Simulation summary

| crystal | symmetry | system | functional | remark | result |
|---|---|---|---|---|---|
| SH⁻ formation from AlCl(SH) by gas-phase DEA with loss of neutral AlCl | - | - | CCSD(T)//ωB97X-D3(BJ) | not checked against measurements | thermochemical threshold Eth(0 K) -0.27 eV |
| gas-phase reaction [MoI5]2 → 2 MoI5 | - | - | a collision-limit estimate on PBE0-D3(BJ) | not checked against measurements; a ground state's spin is unsure | upper bound on log10(k∞/s⁻¹) at 200 °C 12.4 |
| Ruddlesden-Popper Sr3Ti2O7 | - | (001) film at 0% biaxial strain, space group I4/mmm, the ideal Ruddlesden-Popper cell's axes a ≤ b | LDA | the same calculation in PBEsol on the r2SCAN+rVV10 structure missed its lab check | electronic dielectric constant along a 5.55; relative permittivity at optical frequencies for E ∥ b 5.55; ε∞ (E ∥ c) 5.28 |
| Σ7 (321)[-111] symmetric tilt grain boundary in CsCl-type IrAl | - | - | LAK + Landauer transport | the same calculation in r2SCAN missed its lab check on pure metals' clean boundaries | ASR (area-specific resistance) 7.44 fΩ m²; R̄ 67.8 %; area-normalised Landauer conductance, G/A 0.09108 ×10¹⁵ S/m² |
| Mo self-diffusion along the coincidence interface of Mo(001) with TiN(001) | - | matched at 8:9 surface cells, rotated by 45°, TiN strained by -0.7% and -0.7% | RPBE | the same calculation in r2SCAN missed its lab check; an idealized interface | V_Mo migration barrier along [010] 1.57 eV; V_Mo migration barrier along [1̄00] 1.57 eV; Em of the Mo self-interstitial along [010] 0.69 eV; Em of the Mo self-interstitial along [1̄00] 0.69 eV |
| β-Ga₂O₃ | - | Ga-site Mn, charge 0, spin 2, on the Ga site with 6 O at a mean 2.00 Å, about C1 symmetry, nucleus: Ga with 4 O at 1.83 to 1.87 Å, 3.31 Å from the atom with the most spin | r2SCAN on HSE06 geometries | the isotropic part lacks core polarization; in a test radical the isotropic part was over 25% off the all-electron value | isotropic hf interaction constant a of ⁶⁹Ga 11.8 MHz; ⁶⁹Ga anisotropic hyperfine parameter b (A∥ = a + 2b) 0.72 MHz |
| Br₂ on NH-terminated TiN(111), with 1 ML NH in the next-layer N sites | - | coverage 1.08 per nm², reacted: split into Br (on Ti) and Br (unbound), 1 Br-Br bond opened | RPBE | not checked against measurements; an idealized termination | E_ads for reactive adsorption from the gas phase (negative if exothermic) -1.88 eV |
| the reaction CH3N* → CH3* + N* on Si-terminated PtSi(011) (axes b < a < c) | - | - | rev-vdW-DF2 | the surface itself rearranges | breaking C-N bond distance at the TS 2.10 angstrom; modulus of the imaginary harmonic frequency of the transition structure on a rigid slab 513 1/cm; q_Bader(ads) at the TS -1.64 e; ZPE correction to the forward barrier -0.10 eV |
| gas-phase dissociation GaH3(PMe3) → GaH2(PMe3) + H | - | - | B2GP-PLYP-D3(BJ)//ωB97X-D3(BJ) | not checked against measurements | bond dissociation energy at 0 K 3.38 eV |
| AlI₂* → AlI* + I* on the Al-terminated θ-CuAl₂(001) surface | - | - | r2SCAN+rVV10//rev-vdW-DF2 | this method puts whole depositions too far uphill | reaction energy relative to isolated adsorbed species, without coadsorbate interactions 0.10 eV |
| slab model of the monoclinic HfO₂ (001) surface (P21/c, free-standing, 6 cation layers) | - | 2×1 cell, bare, doped with 2 Y for Hf and 1 O vacancy per 53 Å² cell, dopants in the second cation layer | one-shot HSE06 on r2SCAN+rVV10 orbitals and geometries | not checked against measurements; includes a move of the O vacancy to the surface | solution energy relative to bixbyite Y₂O₃ and monoclinic HfO₂ 0.334 eV per Y |
| Te(SiH₃) + H⁻ channel of DEA to gaseous TeH(SiH₃) | - | - | PBE0-D3(BJ)//ωB97X-D3(BJ) | not checked against measurements | thermochemical threshold Eth(0 K) 2.07 eV |
| reaction Co(acac)3* → Co(acac)2* + acac* on Al/Co-terminated CoAl(110) | - | acac: acetylacetonate | optB88-vdW//rev-vdW-DF2 | the same calculation in rev-vdW-DF2 missed its lab check; DFT didn't follow the whole path | forward activation barrier from the adsorbed reactant 0.32 eV; energy of the activated complex relative to the reactant in the gas phase -1.89 eV |
| CoSi₂ | Fm3̄m | Si-site Ti | RPBE on r2SCAN geometries | not checked against measurements | defect formation energy of dissolved Ti, chemical potentials fixed by bulk Ti and bulk Si -0.20 eV |
| amorphous HfO2 with 6.7 OH per nm² | - | reaction [C4H4N]* + HfCl4 → Cl* + [C4H4N]HfCl3 at a full inhibitor layer of pyrrole (bound by pyrrole + OH* → C4H4N* + H2O; 3.3 per nm²), less one molecule per cell,, 1.19 nm² cell, gas at 10 Pa | transition-state theory on r2SCAN+rVV10 | not checked against measurements; from a constrained structure, not a true saddle; in the adsorbed product the ligand only bridges to the surface; one patch of a glass that a learned potential made; the products lie above the transition state; with estimated vibrations | log10 of the back-reaction rate constant in s⁻¹ at 250 °C 11.1 |
| neutral Cr atom interacting with a neutral Au atom in vacuum | - | lowest electronic state obtained, classical binary collision, repulsive part of the potential only, energy in the centre-of-mass frame | scalar-relativistic PBE0 | not checked against measurements | transport cross section at 100 eV 4.39 Å²; transport cross section at 300 eV 2.78 Å²; transport cross section at 1000 eV 1.58 Å²; transport cross section at 3000 eV 0.869 Å² |
| dried a-SiO₂ with strained, exposed Si atoms and 1.4 free OH groups per nm² | - | surface O atom (bonded to 3 Si; 3.7 Å below the adsorbate-free surface's top heavy atom) beside reacted SiHCl3 (split into Cl3Si (on O) and H (on Si)), surface concentration Γ = 0.69 nm⁻² | r2SCAN+rVV10 | one small patch, and a learned potential made the glass; the surface is metastable, as it has a lower form; other products may be lower | smallest bond length d(O–Si) 1.71 angstrom; maximum O–Si bond length 2.02 angstrom |
| Si(OH)₃-OSiH₃ cluster model of SiO₂ in the second intermediate state of silicon–oxygen bond scission by H₂F₃⁻ in water | - | 3 further explicit waters, etchant at 1 mol/L, associative path; at this point: adduct | B3LYP-D4/C-PCM | - | internuclear distance of the scissile Si–O bond to the leaving group 1.749 angstrom; new Si–F bond length 1.757 angstrom; entering group–reaction centre–leaving group bond angle 180 degrees |
| baddeleyite (ZrO₂) | - | Zr interstitial, most stable configuration of each charge state | r2SCAN | a doubtful state; not checked against measurements | min eig(Pij), elastic dipole tensor, q = +4, EF − E_VBM = 0 (positive for expansion) 13.3 eV; middle eigenvalue of the elastic dipole tensor, charge state +4, EF at the valence band maximum (positive for lattice expansion) 27.2 eV; largest eigenvalue of the defect force-dipole tensor at charge +4, with the Fermi level at the valence band edge (positive when the defect expands the lattice) 32.4 eV |
| the reaction CHCHCHC(CH)CHC* + O* → CCHCHC(CH)CHC* + OH* on Ru(0001) | - | - | r2SCAN+rVV10//rev-vdW-DF2 | the same calculation in rev-vdW-DF2 missed its lab check | energy barrier measured from the isolated adsorbed reactants 1.67 eV |
| clean GaN(000-1)-2×2 with Ga adatoms | - | neutral Si atom on Ga's site, 1.05 nm² cell | rev-vdW-DF2//r2SCAN+rVV10 | r2SCAN+rVV10 missed its lab check; the polar slab has an unscreened field; the reference has a trapped carrier, so it depends on that one's depth | segregation energy from the sixth atomic layer to an adatom's place (negative if favourable) 1.50 eV; segregation energy, 6th atomic layer → 2nd atomic layer (negative = favourable) -0.83 eV; layer-6-to-layer-4 segregation energy, negative values favour segregation -0.15 eV |
| Hf₀.₅Zr₀.₅O₂:Ca (Pca2₁, 3.12% cation-site substitution, 1.56% of O sites vacant for charge balance) | - | (001)-oriented film at -2% biaxial strain, single Zr₁₆Hf₁₅CaO₆₃ special quasirandom structure | r2SCAN | not checked against measurements | mean static relative permittivity at constant strain 22.1; clamped out-of-plane dielectric constant of the film (static) 24.6; mean high-frequency relative permittivity 4.82; static dielectric constant for E ∥ a (long axis), clamped cell 19.2; κ along b (static, fixed strain) 22.6; clamped static relative permittivity along the polar axis c 24.6 |
| step AlF(ad) + H(ad) → Al(ad) + HF(ad) on the Al termination of Al₃Ta(110) | - | - | harmonic transition-state theory on RPBE//rev-vdW-DF2 | a lower path, on which other bonds change too, may exist | log10 of the forward reaction rate per site in s⁻¹ at unit coverages and 200 °C -3.7; log10 of the forward reaction rate per site in s⁻¹ at unit coverages and 300 °C -0.8; log10 of the forward reaction rate per site in s⁻¹ at unit coverages and 400 °C 1.2; log10 kb (s⁻¹ per site, unit coverages) at 300 °C 8.1 |
| intermediate of the gas-phase ligand exchange Ir(CH2CHCHCH2)Cp + AlH3 → IrH(CH2CHCHCH2) + AlH2Cp | - | spin multiplicity 1, containing both the breaking and the forming bonds | r2SCAN-D4//ωB97X-D3(BJ) | not checked against measurements | H_rel (298 K, separated reactants as zero) -112.2 kJ mol⁻¹ |